{"formula": "ZrPd5Ga", "sg": "P4/mmm, #123", "xc": "DFT-PBEsol", "cell volume per atom [A^3/atom]": 15.8}
{"formula": "CuWSe4", "sg": "P2/c, #13", "xc": "DFT (LDA)", "ΔHf [eV/atom]": -0.07}
{"formula": "ordered Hg0.5Cd0.5S0.5Te0.5", "sg": "R3m, #160", "case": "in the unit cell of HgZnSTe", "xc": "optB88-vdW", "computed band gap [eV]": 0.00}
{"formula": "WRu2Ni3Al4", "sg": "P4mm, #99", "case": "uniaxial [110] strain of +1%", "xc": "MS0", "D(E) averaged from about 0.2 eV below to about 0.2 eV above EF [states/eV per atom]": 0.581}